Q: What does r2SCAN+SOC give for a neutral Ga vacancy (site 3 of 5) in InGa5N5Sb (P3m1) (36-atom cell)?
A: The average DOS within approximately ±0.4 eV of the Fermi level is 0.287 states/eV per atom.